Calculated properties

Within rSCAN, Al1 Cr1 La2 O6 (R3̄) is found to have a directionally averaged hole effective mass (harmonic mean) of 2.783 m_e and a max. atomic spin moment ms of 2.783 μ_B.
Within DFT-LDA, rutile SnO2 (P42/mnm) (+2% uniaxial strain along [001]) is found to have a calculated direct band gap of 0.469 eV. Experimentally, unstrained SnO2 (P42/mnm) has a band gap of 3.5 eV (approximate).
S4 Se4 Sn3 Zr1 (P3̄m1) was studied in GLLB-SC, where its directionally averaged hole effective mass (harmonic mean) equals 0.599 m_e.
Ge1 Si3 Ti3 V1 (Pm) was studied in DFT (PBEsol), where its electronic density of states near the Fermi level (within about 0.2 eV) equals 0.627 states/eV per atom.
ordered Cd₀.₈Hg₀.₂S (Imm2) (biaxially strained by +3% in the (001) plane, cell otherwise fixed) was studied in DFT (PBEsol), where its lowest zone-center optical phonon frequency (negative if imaginary) equals 31.87 cm⁻¹.
Within DFT (PBEsol), ordered Mg₀.₅Zn₀.₅SnO₃ (R3) (-0.75% (0001) biaxial strain) is found to have a strain perpendicular to the (0001) plane of 0.624 %.
Within r2SCAN meta-GGA, ilmenite-type LiNbO₃ (R3̄) is found to have a calculated bandgap energy of 4.30 eV. In the lab, LiNbO3 (R3c) shows a band gap of 4.0 eV (approximate value).
macedonite (PbTiO₃) was studied in PW91, where its calculated direct band gap equals 2.274 eV.
Within DFT (PBE), As2 Ga1 In2 Sb1 (I4mm) is found to have a unit-cell parameter a of 4.124 Å, a c lattice constant of 17.22 Å, a mass density of 6.476 g/cm³ and a mean nearest-neighbour (NN) spacing of 2.771 Å.
Within PBE+U, Ruddlesden-Popper Sr₃Fe₂O₆ is found to have an E_f of -2.55 eV atom⁻¹. In experiments on Sr3Fe2O6 (I4/mmm), the formation enthalpy is -684.6 kcal/mol (298 K).
O6 Pb2 Sn1 Zr1 (R3m) (-1.6% (0001) biaxial strain) was studied in DFT-LDA, where its strain perpendicular to the (0001) plane equals 1.455 %.
Co1 Fe1 Pt2 (Cmmm) was studied in DFT-LDA (remark: doubtful: it includes the strain energy of another functional's geometry), where its E_f equals -0.07 eV atom⁻¹.
A 2D slab of Bi1 S3 Sb1 (biaxial strain ε∥ = +0.8%) was studied in DFT-LDA, where its total energy per atom referenced to zero strain equals 0.919 meV/atom and its mean in-plane 2D stress (positive = tensile) equals 0.795 N/m.
Within r2SCAN meta-GGA, C1 N1 Nb1 W1 (Pmma) (-4.5% (001) biaxial strain) is found to have an electronic density of states near the Fermi level (within about 0.2 eV) of 0.196 states/eV per atom, a total energy per atom referenced to zero strain of 107.3 meV/atom and a half-trace of the in-plane stress tensor (compression negative) of -38.19 GPa.
Within DFT (PBE), Ag1 B1 S2 (I4̄2d) is found to have a unit-cell parameter a of 5.491 Å, a c lattice constant of 8.679 Å, a mass density of 4.639 g/cm³ and a mean nearest-neighbour (NN) spacing of 2.109 Å.
Within DFT (PBE), ordered Sn₀.₂₅Si₁.₂₅Ge₀.₅C (P3m1) (+0.5% (101̄0) biaxial strain) is found to have an average volume per atom of 14.8 Å3/atom.